First-principles data

crystal & space group & method & theoretical least direct gap [eV] \\
\hline
AgB2O4 & I-42d & r2SCAN meta-GGA & 0.65 \\